DFT results

With PBEsol on r2SCAN+rVV10 geometries, we obtain for a slab model of the monoclinic HfO2 (-111) surface (P21/c, free-standing, 6 cation layers) (bare, doped with 1 Y for Hf and 1 interstitial H per 44 Å² cell, dopants in the outermost cation layer) (remark: the same calculation in r2SCAN+rVV10 missed its lab check) an E_seg (vs. film center, negative = favorable) of -1.730 eV per Y.

With r2SCAN on r2SCAN+rVV10 geometries, we obtain for an unsupported (100) nanosheet comprising 6 cationic layers of orthorhombic Pca21-ZrO2 (polar axis along c, 1×2 supercell, clean surfaces, 2 Y substituting for Zr in the outermost cation layer, 1 O vacancy, both per 51 Å² supercell) (remark: the same calculation in r2SCAN+rVV10 missed its lab check; the doped film is only metastable; the doped film is only metastable with the dopants in the middle) an E_seg (vs. film center, negative = favorable) of -0.353 eV per Y.